crystal  symmetry  system  functional  result
Ti5CN4  No. 12  point defect Vac_Ti^× (next to 2 C and 4 N), 30-atom supercell, referenced to the pure elements  DFT (PBEsol)  defect formation energy 4.87 eV
MoC  F-43m  -  DFT (PBEsol)  density of states within about 0.4 eV of the Fermi level 0.680 states/eV per atom
TaNb2N3  P-6m2  neutral N vacancy (next to 6 Nb), 24-atom cell  DFT (PBEsol)  density of states within about 0.4 eV of the Fermi level 0.300 states/eV per atom
ordered Si0.5Ge0.5  No. 119  point defect Vac_Ge^× (next to 2 Ge and 2 Si), 30 atoms/cell  DFT (PBEsol)  computed gap between filled and empty levels 0.000 eV